First-principles data

Ga2O3 (amorphous), O atom (bonded to 2 Ga; to 3 Ga without the defect; 3.41 Å from the defect) at an O vacancy (charge 0; the missing O was bonded to 4 Ga; nearest metals Ga at 1.2 Å, Ga at 1.7 Å, Ga at 2.2 Å, Ga at 2.5 Å and Ga at 3.5 Å); r2SCAN (remark: such values missed their lab check; a learned potential made the glass); oxygen-17 quadrupolar coupling C_Q 5.26 MHz; quadrupolar asymmetry parameter ηQ 0.18
amorphous gallium zinc oxide with an atomic Ga:Zn ratio of 1:1, O atom (bonded to 2 Ga and 1 Zn; 3.20 Å from the defect) at interstitial H (charge -1; as a hydroxyl; nearest metals Zn at 2.5 Å, Ga at 2.5 Å, Zn at 2.5 Å, Ga at 2.6 Å and Ga at 3.0 Å); r2SCAN (remark: such values missed their lab check; a learned potential made the glass; metals trap two of the electrons; includes a lasting rearrangement of the glass); oxygen-17 quadrupolar coupling C_Q 5.68 MHz; quadrupolar asymmetry parameter ηQ 0.24
amorphous gallium zinc oxide with an atomic Ga:Zn ratio of 5:1, O atom (bonded to 2 Ga; to 2 Ga and 1 Zn without the defect; 1.55 Å from the defect) at interstitial H (charge -1; as a hydroxyl; nearest metals Ga at 2.3 Å, Ga at 2.4 Å, Ga at 2.4 Å, Zn at 2.7 Å and Ga at 3.1 Å); r2SCAN (remark: such values missed their lab check; a learned potential made the glass; metals trap two of the electrons; includes a lasting rearrangement of the glass); oxygen-17 quadrupolar coupling C_Q 4.15 MHz; quadrupolar asymmetry parameter ηQ 0.78
amorphous gallium zinc oxide with an atomic Ga:Zn ratio of 2:1, O atom (bonded to 3 Ga; 3.51 Å from the defect) at an O vacancy (charge 0; the missing O was bonded to 2 Ga and 1 Zn; nearest metals Ga at 1.4 Å, Ga at 1.7 Å, Zn at 2.3 Å, Ga at 3.1 Å and Ga at 3.1 Å); HSE06 on r²SCAN geometries (remark: such values missed their lab check; a learned potential made the glass); oxygen-17 quadrupolar coupling C_Q 5.85 MHz
amorphous In-Ga-Zn oxide (In:Ga:Zn = 3:2:1), O atom (bonded to 1 In, 2 Ga and 1 Zn; 3.33 Å from the defect) at interstitial H (charge +1; as a hydroxyl; nearest metals Ga at 2.4 Å, Zn at 2.5 Å, Ga at 2.8 Å, Zn at 2.9 Å and Ga at 3.1 Å); r2SCAN (remark: such values missed their lab check; a learned potential made the glass); oxygen-17 quadrupolar coupling C_Q -2.19 MHz; quadrupolar asymmetry parameter ηQ 0.68
amorphous indium gallium oxide with an atomic In:Ga ratio of 1:5, O atom (bonded to 1 In and 2 Ga; 3.35 Å from the defect) at an O vacancy (charge +2; the missing O was bonded to 3 Ga; nearest metals Ga at 1.6 Å, Ga at 2.0 Å, Ga at 2.1 Å, In at 2.9 Å and Ga at 3.6 Å); HSE06 on r²SCAN geometries (remark: such values missed their lab check; a learned potential made the glass; the sign means little, as η is near 1); oxygen-17 quadrupolar coupling C_Q -3.77 MHz
amorphous 2:3:1 indium-gallium-zinc oxide, O atom (bonded to 1 In and 2 Ga; 3.24 Å from the defect) at an O vacancy (charge 0; the missing O was bonded to 2 Ga and 1 Zn; nearest metals Ga at 1.6 Å, Ga at 1.7 Å, Zn at 2.7 Å, Ga at 3.4 Å and Zn at 3.5 Å); HSE06 on r²SCAN geometries (remark: such values missed their lab check; a learned potential made the glass); oxygen-17 quadrupolar coupling C_Q 4.36 MHz
amorphous Ga-Zn oxide (Ga:Zn = 1:5), O atom (bonded to 4 Zn; 3.24 Å from the defect) (the higher in coupling of 2 such) at an O vacancy (charge 0; the missing O was bonded to 4 Zn; nearest metals Zn at 1.5 Å, Zn at 1.5 Å, Zn at 1.9 Å, Zn at 2.4 Å and Zn at 3.4 Å); r2SCAN (remark: such values missed their lab check; a learned potential made the glass); oxygen-17 quadrupolar coupling C_Q 1.89 MHz; quadrupolar asymmetry parameter ηQ 0.41
amorphous In-Ga oxide (In:Ga = 1:1), O atom (bonded to 4 Ga; 3.24 Å from the defect) at interstitial H (charge -1; as H on metal; nearest metals Ga at 1.5 Å, In at 2.3 Å, Ga at 3.2 Å, In at 3.3 Å and Ga at 3.3 Å); LAK on r²SCAN geometries (remark: such values missed their lab check; a learned potential made the glass; usually not the lowest form at this charge); oxygen-17 quadrupolar coupling C_Q 3.94 MHz
amorphous 3:1:2 indium-gallium-zinc oxide, O atom (bonded to 3 In and 1 Zn; 3.95 Å from the defect) at interstitial H (charge +1; as a hydroxyl; nearest metals Zn at 2.4 Å, Zn at 2.5 Å, Zn at 2.7 Å, Zn at 2.8 Å and Ga at 3.1 Å); LAK on r²SCAN geometries (remark: such values missed their lab check; a learned potential made the glass); oxygen-17 quadrupolar coupling C_Q -1.77 MHz
amorphous 1:3:2 indium-gallium-zinc oxide, O atom (neighbours Ga at 1.84 Å (which has 4 O), Ga at 1.86 Å (4 O), In at 2.24 Å (5 O); 2.74 Å from the defect) at an O vacancy holding one H (charge +1; as H on metal; the missing O was bonded to 2 In and 1 Ga; nearest metals In at 1.9 Å, In at 2.1 Å, Ga at 2.8 Å, Zn at 3.3 Å and Ga at 3.4 Å); HSE06 on r²SCAN geometries (remark: such values missed their lab check; a learned potential made the glass); oxygen-17 quadrupolar coupling C_Q 6.35 MHz; quadrupolar asymmetry parameter ηQ 0.38
amorphous indium zinc oxide with an atomic In:Zn ratio of 1:2, O atom (bonded to 2 In and 2 Zn; 3.05 Å from the defect) at interstitial H (charge -1; as a hydroxyl; nearest metals Zn at 2.4 Å, Zn at 2.5 Å, In at 2.9 Å, Zn at 3.0 Å and In at 3.1 Å); HSE06 on r²SCAN geometries (remark: such values missed their lab check; a learned potential made the glass; it may ionize in a larger cell; metals trap two of the electrons, and in HSE06 such forms are almost never as stable as charge +1; includes a lasting rearrangement of the glass); oxygen-17 quadrupolar coupling C_Q -2.86 MHz